Calculated properties

## Ga3AlP4 (space group P-43m), Pd on Al's site, an ordered alloy
r²SCAN results
remark: this charge state isn't settled
nearest-neighbor Pd-P distance (charge state +1): 2.31 Å
Δr(Pd) from the lattice site, q = +1: 0.22 Å
nearest-neighbor Pd-P distance (charge state 0): 2.37 Å
Δr(Pd) from the lattice site, q = 0: 0.01 Å
nearest-neighbor Pd-P distance (charge state -1): 2.34 Å
Δr(Pd) from the lattice site, q = -1: 0.14 Å